Computed values

With LDA on r2SCAN+rVV10 geometries, we obtain for a free-standing (011) slab of monoclinic (P21/c) Hf0.5Zr0.5O2 with 8 cation layers (Hf and Zr ordered in alternating planes, 2 × (O → 2 F) per face per 38 Å² surface cell) (remark: not checked against measurements) a surface formation energy (mean of both faces, relative to the crystal and free HF and H2O at 0 K) of -0.40 J/m^2, a ΔE vs. bulk m-phase (P21/c) and free HF and H2O at 0 K of -118.3 meV per cation, an energy of the exchange reaction between the bare film and HF, evolving H2O, per O replaced by 2 F (negative if exothermic) of -2.534 eV and an absolute difference in E_vac between the top and bottom surfaces of 0.01 eV. Calculations on a free-standing (101) slab of polar orthorhombic (Pca21) ZrO2 with 8 cation layers (P along [001], double-sided H2O adsorption (4 per face) with 1 H⁺ removed at P+ and re-adsorbed at P−, all per 37 Å² cell) with LDA on r2SCAN+rVV10 geometries (remark: not checked against measurements) yield a surface formation energy (mean of both faces, relative to the crystal and free H2O at 0 K) of -1.02 J/m^2, an E_rel w.r.t. monoclinic P21/c bulk and H2O(g) at 0 K of -255.9 meV per cation, an E_rel of the parent crystal (reference: bulk monoclinic P21/c) of 40.1 meV per cation and a total adsorption energy E_ads of H2O per cell, referenced to the clean film (negative = exothermic) of -14.099 eV. With one-shot HSE06 on r2SCAN+rVV10 orbitals and geometries, we obtain for a free-standing (011) slab of monoclinic (P21/c) HfO2 with 8 cation layers (lateral cell dimensions optimized, as-cut areas used, no adsorbates) (remark: not checked against measurements) a surface formation energy (mean of both faces) of 1.59 J/m^2 and a ΔE_tot w.r.t. the bulk P21/c phase of 461.8 meV per cation.